## amorphous InGaO_x (In/Ga = 1/5), O atom (neighbours Ga at 1.90 Å (which has 4 O), Ga at 1.98 Å (4 O), Ga at 2.01 Å (4 O); 1.87 Å from the defect) at an O vacancy (charge +2; the missing O was bonded to 3 Ga; nearest metals Ga at 1.8 Å, Ga at 1.9 Å, Ga at 3.3 Å, Ga at 3.5 Å and Ga at 3.6 Å), 1 eV line broadening, absolute energy scale set by the measured peak of ZnO
r2SCAN with half a core hole results
remark: such values missed their lab check; a learned potential made the glass; includes a lasting rearrangement of the glass
photon energy at which the O K-edge absorption cross section first reaches 0.25 Mb: 532.42 eV
spectral centroid Ec of the oxygen K-edge absorption in the range 528 to 548 eV: 538.92 eV
1st peak energy in O K-XANES (of 4 peaks): 533.8 eV
energy position of oxygen K-edge XANES peak 2 of 4: 537.0 eV
oxygen K-edge NEXAFS peak position (3rd peak out of 4): 539.3 eV
E_peak (O K-edge XAS, peak 4 of 4): 541.7 eV

## amorphous GaZnO_x (Ga/Zn = 1/1), O atom (neighbours Ga at 1.84 Å (which has 4 O), Zn at 1.92 Å (4 O), Zn at 2.01 Å (4 O)), melt-quench model no. 6, without defects, 1 eV smearing, energy calibration from the experimental ZnO peak position
r2SCAN with half a core hole results
remark: such values missed their lab check; a learned potential made the glass
photon energy at which the O K-edge absorption cross section first reaches 0.25 Mb: 532.02 eV
spectral centroid Ec of the oxygen K-edge absorption in the range 528 to 548 eV: 538.89 eV
1st peak energy in O K-XANES (of 2 peaks): 534.1 eV
energy position of oxygen K-edge XANES peak 2 of 2: 537.6 eV

## non-crystalline In–Ga–Zn oxide with [In]:[Ga]:[Zn] = 2:3:1, O atom (neighbours Ga at 1.80 Å (which has 5 O), In at 2.04 Å (6 O), Zn at 2.13 Å (6 O)), melt-quench model no. 1, without defects, 1 eV smearing, energy calibration from the experimental ZnO peak position
r2SCAN with a full core hole results
remark: such values missed their lab check; a learned potential made the glass
photon energy at which the O K-edge absorption cross section first reaches 0.25 Mb: 531.82 eV
spectral centroid Ec of the oxygen K-edge absorption in the range 528 to 548 eV: 538.76 eV
1st peak energy in O K-XANES (of 4 peaks): 534.6 eV
energy position of oxygen K-edge XANES peak 2 of 4: 538.8 eV
oxygen K-edge NEXAFS peak position (3rd peak out of 4): 540.4 eV
E_peak (O K-edge XAS, peak 4 of 4): 545.3 eV

## amorphous InGaO_x (In/Ga = 2/1), O atom (neighbours Ga at 1.88 Å (which has 5 O), Ga at 1.91 Å (5 O), In at 2.20 Å (6 O), In at 2.46 Å (6 O)), melt-quench model no. 7, without defects, 1 eV smearing, energy calibration from the experimental ZnO peak position
r2SCAN with half a core hole results
remark: such values missed their lab check; a learned potential made the glass
photon energy at which the O K-edge absorption cross section first reaches 0.25 Mb: 532.43 eV
spectral centroid Ec of the oxygen K-edge absorption in the range 528 to 548 eV: 539.25 eV
1st peak energy in O K-XANES (of 3 peaks): 534.4 eV
energy position of oxygen K-edge XANES peak 2 of 3: 539.1 eV
oxygen K-edge NEXAFS peak position (3rd peak out of 3): 542.1 eV

## amorphous InGaZnO4 with a low mass density of 4.75 g cm⁻³, O atom (neighbours Ga at 1.83 Å (which has 4 O), Ga at 1.87 Å (4 O), In at 2.36 Å (6 O)), quenched sample #8, defects: none, rearranged to lower energy, broadening: 1 eV, energy calibration: measured ZnO peak
LAK with a full core hole on r2SCAN geometries results
remark: such values missed their lab check; a learned potential made the glass
photon energy at which the O K-edge absorption cross section first reaches 0.25 Mb: 531.65 eV
spectral centroid Ec of the oxygen K-edge absorption in the range 528 to 548 eV: 538.38 eV
1st peak energy in O K-XANES (of 2 peaks): 534.1 eV
energy position of oxygen K-edge XANES peak 2 of 2: 540.4 eV

## non-crystalline In–Ga–Zn oxide with [In]:[Ga]:[Zn] = 1:4:1, O atom (of a hydroxyl; neighbours Ga at 1.89 Å (which has 4 O), In at 2.35 Å (6 O), Zn at 2.38 Å (5 O); H at 0.970 Å; 0.97 Å from the defect) at interstitial H (charge +1; as a hydroxyl; nearest metals Ga at 2.4 Å, In at 2.7 Å, Ga at 3.0 Å, Zn at 3.1 Å and Ga at 3.4 Å), 1 eV line broadening, absolute energy scale set by the measured peak of ZnO
r2SCAN with a full core hole results
remark: such values missed their lab check; a learned potential made the glass
photon energy at which the O K-edge absorption cross section first reaches 0.25 Mb: 533.78 eV
spectral centroid Ec of the oxygen K-edge absorption in the range 528 to 548 eV: 539.46 eV
1st peak energy in O K-XANES (of 2 peaks): 536.4 eV
energy position of oxygen K-edge XANES peak 2 of 2: 539.8 eV

## amorphous In-Ga-Zn oxide (In:Ga:Zn = 1:3:2), O atom (neighbours Ga at 1.84 Å (which has 4 O), Zn at 1.90 Å (4 O), Zn at 1.91 Å (4 O); 3.25 Å from the defect) at an O vacancy (charge 0; the missing O was bonded to 2 In and 1 Ga; nearest metals In at 1.3 Å, In at 1.8 Å, Ga at 2.9 Å, Zn at 3.3 Å and Zn at 3.5 Å), 1 eV broadening, energy scale calibrated to ZnO's measured peak
LAK with a full core hole on r2SCAN geometries results
remark: such values missed their lab check; a learned potential made the glass
photon energy at which the O K-edge absorption cross section first reaches 0.25 Mb: 532.53 eV
spectral centroid Ec of the oxygen K-edge absorption in the range 528 to 548 eV: 538.73 eV
1st peak energy in O K-XANES (of 3 peaks): 535.0 eV
energy position of oxygen K-edge XANES peak 2 of 3: 537.8 eV
oxygen K-edge NEXAFS peak position (3rd peak out of 3): 543.5 eV

## amorphous InZnO_x (In/Zn = 1/2), O atom (neighbours Zn at 1.98 Å (which has 4 O), Zn at 2.05 Å (4 O), Zn at 2.09 Å (5 O), In at 2.33 Å (5 O)), melt-quench model no. 5, without defects, 1 eV smearing, energy calibration from the experimental ZnO peak position
LAK with a full core hole on r2SCAN geometries results
remark: such values missed their lab check; a learned potential made the glass
photon energy at which the O K-edge absorption cross section first reaches 0.25 Mb: 531.39 eV
spectral centroid Ec of the oxygen K-edge absorption in the range 528 to 548 eV: 538.17 eV
1st peak energy in O K-XANES (of 2 peaks): 532.9 eV
energy position of oxygen K-edge XANES peak 2 of 2: 538.0 eV